{"compound": "Cd4Cu", "space_group": "I4/mmm", "method": "r²SCAN+SOC", "volume [Å³/atom]": 19.2}